Sr₃GeP₄ (space group Pnma, No. 62) was studied in r2SCAN+rVV10, where its mean Bader charge (Sr) equals 1.43 e, its mean Bader charge (Ge) equals 0.57 e and its mean Bader charge (P) equals -1.21 e. La₂ZnO₄ (space group C2/m, No. 12) was studied in r2SCAN meta-GGA, where its mean Bader charge (La) equals 2.12 e, its mean Bader charge (Zn) equals 1.18 e and its mean Bader charge (O) equals -1.36 e. Sc₄AlC₂Sb (space group P6̄m2, No. 187) was studied in r2SCAN meta-GGA, where its mean Bader charge (Sc) equals 1.64 e, its mean Bader charge (Al) equals -1.14 e, its mean Bader charge (C) equals -2.22 e and its mean Bader charge (Sb) equals -0.98 e. Zr₂Pd₂CuAuIn₂ (space group P4̄m2, No. 115) was studied in r2SCAN meta-GGA, where its mean Bader charge (Zr) equals 1.65 e, its mean Bader charge (Pd) equals -1.05 e, its mean Bader charge (Cu) equals -0.56 e, its mean Bader charge (Au) equals -1.15 e and its mean Bader charge (In) equals 0.25 e. Within r2SCAN+rVV10, Ba3SiO (space group Imma) is found to have a mean Bader charge (Ba) of 1.22 e, a mean Bader charge (Si) of -2.16 e and a mean Bader charge (O) of -1.48 e. Y₁₂Co₆Ga (space group Im3̄, No. 204) was studied in r2SCAN meta-GGA, where its mean Bader charge (Y) equals 1.24 e, its mean Bader charge (Co) equals -1.83 e and its mean Bader charge (Ga) equals -2.44 e. In₂Te₃ (space group P3̄m1, No. 164) was studied in r2SCAN+rVV10, where its mean Bader charge (In) equals 0.86 e and its mean Bader charge (Te) equals -0.57 e. Sc₄TaN₅ (space group Immm, No. 71) was studied in r2SCAN meta-GGA, where its mean Bader charge (Sc) equals 1.83 e, its mean Bader charge (Ta) equals 2.16 e and its mean Bader charge (N) equals -1.89 e. Within r2SCAN meta-GGA, Ta₃Mn₈Zn (space group P3m1, No. 156) is found to have a mean Bader charge (Ta) of 0.66 e, a mean Bader charge (Mn) of -0.24 e and a mean Bader charge (Zn) of -0.04 e. Within r2SCAN meta-GGA, UAu₂ (space group P6/mmm, No. 191) is found to have a mean Bader charge (U) of 1.52 e and a mean Bader charge (Au) of -0.76 e. Within r2SCAN meta-GGA, Y2IrZn (space group P21/m) is found to have a mean Bader charge (Y) of 1.59 e, a mean Bader charge (Ir) of -2.35 e and a mean Bader charge (Zn) of -0.83 e. Sr2Ag4GeSb3 (space group P-4m2) was studied in r2SCAN+rVV10, where its mean Bader charge (Sr) equals 1.44 e, its mean Bader charge (Ag) equals -0.27 e, its mean Bader charge (Ge) equals -0.18 e and its mean Bader charge (Sb) equals -0.54 e. Within r2SCAN meta-GGA, TiTaFe4 (space group F-43m) is found to have a mean Bader charge (Ti) of 1.36 e, a mean Bader charge (Ta) of 0.76 e and a mean Bader charge (Fe) of -0.53 e. PdScTeO₆ (space group P4₂nm, No. 102) was studied in r2SCAN meta-GGA, where its mean Bader charge (Pd) equals 1.38 e, its mean Bader charge (Sc) equals 2.15 e, its mean Bader charge (Te) equals 3.41 e and its mean Bader charge (O) equals -1.16 e. Within r2SCAN meta-GGA, Mg₂Ni (space group I4/mcm, No. 140) is found to have a mean Bader charge (Mg) of 1.39 e and a mean Bader charge (Ni) of -2.78 e. AgHgSF (space group Pmma, No. 51) was studied in r2SCAN meta-GGA, where its mean Bader charge (Ag) equals 0.56 e, its mean Bader charge (Hg) equals 0.69 e, its mean Bader charge (S) equals -0.47 e and its mean Bader charge (F) equals -0.78 e. Within r2SCAN meta-GGA, BaSr₂ZnO₄ (space group Cmcm, No. 63) is found to have a mean Bader charge (Ba) of 1.53 e, a mean Bader charge (Sr) of 1.54 e, a mean Bader charge (Zn) of 1.14 e and a mean Bader charge (O) of -1.44 e. Within r2SCAN+rVV10, K₇TaAs₄ (space group Pmn2₁, No. 31) is found to have a mean Bader charge (K) of 0.74 e, a mean Bader charge (Ta) of 1.40 e and a mean Bader charge (As) of -1.65 e. MgSeO4 (space group Pnma) was studied in r2SCAN meta-GGA, where its mean Bader charge (Mg) equals 1.79 e, its mean Bader charge (Se) equals 3.04 e and its mean Bader charge (O) equals -1.21 e. UCo₂Si₂ (space group I4/mmm, No. 139) was studied in r2SCAN meta-GGA, where its mean Bader charge (U) equals 1.60 e, its mean Bader charge (Co) equals -0.56 e and its mean Bader charge (Si) equals -0.24 e. Cs2BaNpF8 (space group I-4m2) was studied in r2SCAN+U, where its mean Bader charge (Cs) equals 0.92 e, its mean Bader charge (Ba) equals 1.75 e, its mean Bader charge (Np) equals 2.84 e and its mean Bader charge (F) equals -0.80 e. Zr₃AsP₂ (space group P6₃/mmc, No. 194) was studied in r2SCAN meta-GGA, where its mean Bader charge (Zr) equals 1.70 e, its mean Bader charge (As) equals -1.51 e and its mean Bader charge (P) equals -1.80 e. Within r2SCAN+rVV10, Li(XeF₂)₃(AsF₆) (space group P2₁, No. 4) is found to have a mean Bader charge (Li) of 0.92 e, a mean Bader charge (As) of 3.26 e, a mean Bader charge (Xe) of 1.28 e and a mean Bader charge (F) of -0.67 e. Within r2SCAN meta-GGA, ordered Mg₃.₅Zn₀.₅Pd (space group P3m1, No. 156) is found to have a mean Bader charge (Mg) of 1.42 e, a mean Bader charge (Pd) of -3.49 e and a mean Bader charge (Zn) of -2.97 e.